Calculated properties

formula; functional; result
a Σ11(332) grain boundary in Cu with C in hole 1 and C for its roomy atom; LDA (CP2K, on a learned potential's structure, mesh ang: 20, transmission mesh ang: 65); specific resistance AR 0.5437 fΩ m²
B hopping along Si¹⁺-Si¹⁺-CH2(for O) at a Si(110)/SiO2 interface, model A (entry 30: Si-Si 2.36 Å, Si-O-Si 143°) at -1.2% strain; r2SCAN (VASP, on a learned potential's structure, mesh: 2); "final-state energy relative to the initial state of the hop 0.272 eV; migration barrier Em 0.471 eV"
O2/Ru(0001) with 3/8 ML coadsorbed oxygen (distant from the pair); r2SCAN (VASP); "dissociation barrier of O2 0.00 eV; ΔE for dissociative adsorption of O2 -4.13 eV; WF before O2 adsorption 5.52 eV"
Σ11(113) grain boundary in iridium with chlorine occupying interstitial position 1; LDA (SIESTA, on a learned potential's structure, single-ζ); specific resistance AR 0.6722 fΩ m²